DFT results

HSE12s gives a (110)-cut slab of TiPt2Al (thickness of about 8 Å, with substitution of the outermost Al by In) (remark: doubtful) a vacuum work function of 4.39 eV.
DFT (PBEsol) gives a (11-20)-oriented Ni3CuAl3 surface (space group R3m) (4.0 Å thick film) a vacuum work function of 4.42 eV.
DFT (LDA) predicts that the (100) surface of V5Pd7 (space group C2/m) (12.2 Å film) has a vacuum work function of 4.57 eV.
DFT (PBEsol) predicts that a (100)-oriented ThCr2Si2-type TbIr2Si2 surface (8.1 Å thick film) has a vacuum work function of 4.37 eV.
HISS gives a (100)-oriented Fe4Co3Pd surface (space group I4/mmm) (9.6 Å thick film) a vacuum work function of 4.52 eV.
v2-sregTM predicts that a (100)-oriented HfRhPtIn surface (space group I-4m2) (6.3 Å thick film) has a vacuum work function of 4.27 eV.
DFT (PBEsol) predicts that a (100)-oriented MgFe4Sn6 surface (space group I-42m) (9.8 Å thick film) has a vacuum work function of 4.30 eV.
DFT (PBEsol) gives the (110) surface of YScGe2 (space group Pmc21) (9.4 Å film) a vacuum work function of 3.08 eV.
DFT (PBEsol) gives a (100)-oriented Ti2WGe2 surface (space group P4/mbm) (13.2 Å thick film) a vacuum work function of 4.30 eV.
DFT (LDA) predicts that a (11-20)-oriented BaCaAs2 surface (space group P-6m2) (7.1 Å thick film) (remark: doubtful) has a vacuum work function of 2.87 eV.
DFT (r2SCAN) gives W substituting for Nb (site 2 of 2) in a sheet of Nb2Mo3Se10 (1 in 4) a vacuum work function of 5.53 eV.
hybrid DFT (HSE06) gives a (10-11)-oriented Au2AgZn4 surface (space group R-3m) (3.7 Å thick film) a vacuum work function of 3.74 eV.
BEEF-vdW gives a (100)-oriented FeCoPt2 surface (space group I4/mmm) (9.4 Å thick film) a vacuum work function of 5.13 eV.
DFT (r2SCAN) predicts that a (100)-oriented TiNbGe surface (space group P4/nmm) (10.8 Å thick film) has a vacuum work function of 3.95 eV.
DFT (LDA) predicts that a (110)-oriented MnAuCuAl surface (space group F-43m) (4.3 Å thick film) has a vacuum work function of 4.69 eV.
DFT (LDA) predicts that a (10-10)-oriented Y2Ir3Ga surface (space group P6_3/mmc) (14.2 Å thick film) has a vacuum work function of 3.11 eV.
DFT (r2SCAN) gives a (110)-oriented Y5Ru4Ni surface (space group P4/mmm) (9.5 Å thick film) a vacuum work function of 3.56 eV.
DFT (LDA) predicts that a (100)-oriented MgSc2Pt2 surface (space group P4/mbm) (3.7 Å thick film) has a vacuum work function of 2.90 eV.
r2SCAN+SOC predicts that a (100)-oriented Hf2ZrN surface (space group Cmmm) (4.8 Å thick film) has a vacuum work function of 3.97 eV.
DFT (PBEsol) predicts that a (110)-oriented Fe5Co3PdNi surface (space group P4mm) (5.7 Å thick film) has a vacuum work function of 4.89 eV.
HISS gives a (001)-oriented Sr2AlO4 surface (space group I4/mmm) (12.4 Å thick film) a vacuum work function of 5.14 eV.
DFT (PBEsol) gives a (10-10) slab of dihafnium nitride (Hf2N) (space group P-3m1) (13.9 Å thick film) a vacuum work function of 3.50 eV.
r2SCAN+SOC predicts that a (110)-oriented La3Zn2Al surface (space group P4/mmm) (13.0 Å thick film) has a vacuum work function of 3.03 eV.
DFT (PBEsol) predicts that a (11-20)-cut slab of BaAgSi (~11 Å thick, indexed on the ordered crystal's axes, outermost Ag replaced by Zn) has a vacuum work function of 3.11 eV.
DFT (LDA) gives a (0001)-oriented Ni2InGa2 surface (space group P-3m1) (9.7 Å thick film) a vacuum work function of 4.79 eV.
DFT (PBEsol) gives the (10-10) surface of Y3IrAg2 (space group P-3m1) (8.6 Å film) a vacuum work function of 3.38 eV.
DFT (PBEsol) predicts that a (110)-oriented TiTaNbRh surface (space group F-43m) (4.5 Å thick film) has a vacuum work function of 4.39 eV.
hybrid DFT (HSE06) predicts that the (110) surface of Ca3Mg4La (space group P4/mmm) (5.5 Å film) has a vacuum work function of 3.06 eV.
DFT (r2SCAN) predicts that a (010)-oriented Fr2N2Br surface (space group C2/m) (5.0 Å thick film) has a vacuum work function of 1.45 eV.
TPSS gives a (110)-oriented pyrite-type GeN2 surface (5.0 Å thick film) a vacuum work function of 4.99 eV.
hybrid DFT (HSE06) predicts that a (11-20)-oriented VHfNbC3 surface (space group P3m1) (6.2 Å thick film) has a vacuum work function of 3.65 eV.
r2SCAN+rVV10 gives a (110)-oriented Sc3CoIn2 surface (space group P4/mmm) (4.5 Å thick film) a vacuum work function of 3.85 eV.